## hydroxylated wurtzite ZnO(0001) surface with 5.6 OH per nm² in bridge sites, surface Zn atom (bonded to 3 O, and to N of the adsorbate; 1.2 Å below the adsorbate-free surface's top heavy atom) beside the adsorbed product of the step O-H* + Sn(NMe2)4 → O-Sn(NMe2)3* + HNMe2, coverage 0.92 per nm²
r2SCAN ΔSCF on r2SCAN+rVV10 geometries results
remark: its lab check passed, but had no case like this; the slab has an unscreened polarization field; the slab's own field lowers the top's lines by roughly 0.2 eV against the substrate's; its calibration, in a metal, may not carry over; the product may have lower forms
core-level Zn 2p3/2 binding energy (from the vacuum level of the adsorbate-free surface, calibrated to one measured line): 1024.25 eV

## a-InGaZnO4 with OH coverage of 6.9 nm⁻², surface Zn atom (bonded to 4 O; 1.1 Å below the adsorbate-free surface's top heavy atom) beside intact adsorbed WF6, coverage 0.86 per nm²
PBEsol ΔSCF on r2SCAN+rVV10 geometries results
remark: its lab check passed, but had no case like this; one small patch, and a learned potential made the glass; the surface is metastable, as it has a lower form; its calibration, in a metal, may not carry over; a bond of the surface opens
core-level Zn 2p3/2 binding energy (from the vacuum level of the adsorbate-free surface, calibrated to one measured line): 1026.76 eV